Computed values

When PbCd2F6 (C2/m) is calculated with r2SCAN + spin-orbit coupling, the spin-splitting energy ΔE (VB) is 0.00 meV, the k-linear spin-splitting coefficient of the valence band is 0.00 eV Å, the conduction-band spin splitting is 0.00 meV and the conduction-band spin-splitting coefficient α is 0.00 eV Å.
When beta-Zr2N2S is calculated with r2SCAN + spin-orbit coupling, the spin-splitting energy ΔE (VB) is 0.00 meV, the k-linear spin-splitting coefficient of the valence band is 0.00 eV Å, the conduction-band spin splitting is 0.00 meV and the conduction-band spin-splitting coefficient α is 0.00 eV Å.
When Ba4OF6 (P4_2/nmc) is calculated with r2SCAN + spin-orbit coupling, the spin-splitting energy ΔE (VB) is 0.00 meV, the k-linear spin-splitting coefficient of the valence band is 0.00 eV Å, the conduction-band spin splitting is 0.00 meV and the conduction-band spin-splitting coefficient α is 0.00 eV Å.
When KAgCl4 (C2/c) is calculated with r2SCAN + spin-orbit coupling, the spin-splitting energy ΔE (VB) is 0.00 meV, the k-linear spin-splitting coefficient of the valence band is 0.00 eV Å, the conduction-band spin splitting is 0.00 meV and the conduction-band spin-splitting coefficient α is 0.00 eV Å.
We ran r2SCAN + spin-orbit coupling on KLuPo2 (P63/mmc) and found that its spin-splitting energy ΔE (VB) is 0.00 meV, its k-linear spin-splitting coefficient of the valence band is 0.00 eV Å, its conduction-band spin splitting is 0.00 meV and its conduction-band spin-splitting coefficient α is 0.00 eV Å.
We ran r2SCAN + spin-orbit coupling on NaAcCl4 (I4_1/amd) and found that its spin-splitting energy ΔE (VB) is 0.00 meV, its k-linear spin-splitting coefficient of the valence band is 0.00 eV Å, its conduction-band spin splitting is 0.00 meV and its conduction-band spin-splitting coefficient α is 0.00 eV Å.
When C5H11N3S (P2_1/c) is calculated with r2SCAN + spin-orbit coupling, the spin-splitting energy ΔE (VB) is 0.00 meV, the k-linear spin-splitting coefficient of the valence band is 0.00 eV Å, the conduction-band spin splitting is 0.00 meV and the conduction-band spin-splitting coefficient α is 0.00 eV Å.
When NaGe(CO3)(PO4) (P21/m) is calculated with r2SCAN + spin-orbit coupling, the spin-splitting energy ΔE (VB) is 0.00 meV, the k-linear spin-splitting coefficient of the valence band is 0.00 eV Å, the conduction-band spin splitting is 0.00 meV and the conduction-band spin-splitting coefficient α is 0.00 eV Å.